[ωB97X-D3(BJ)] gas-phase ligand exchange Cu(P(CH3)3)Cp + AlCl3 → Cu(P(CH3)3)Cl + AlCpCl2: Cu-Cl distance (new bond in the first product) = 2.11 Å, Cu-Cl Mayer bond order (new bond in the first product) = 0.97, Hirshfeld charge on the Cu in the first product = 0.21 e, Al-C distance (new bond in the second product) = 2.19 Å, Al-C Mayer bond order (new bond in the second product) = 2.18, Hirshfeld charge on the Al in the second product = 0.46 e
[ωB97X-D3(BJ)] gas-phase conversion of CuCl to CuBr via protonolysis by HBr with release of HCl: Cu-Cl distance (reacting bond in the first reactant) = 2.08 Å, Cu-Cl Mayer bond order (reacting bond in the first reactant) = 0.94, Hirshfeld charge on the Cu in the first reactant = 0.42 e, H-Br distance (reacting bond in the second reactant) = 1.42 Å, H-Br Mayer bond order (reacting bond in the second reactant) = 0.99